First-principles data

CoGaS (Pmn21), on the lattice of IrGaS / PBEsol+DMFT / calculated electronic band gap 0.00 eV
SrSnF6 (P312) / r2SCANh / calculated electronic band gap 7.70 eV
CN (Pnnm), +1% biaxial strain in the (010) plane / DFT (r2SCAN) / calculated electronic band gap 4.05 eV
boron arsenate (BAsO4) (F-43m), on the lattice of BNbO4 / HISS+SOC / calculated electronic band gap 4.70 eV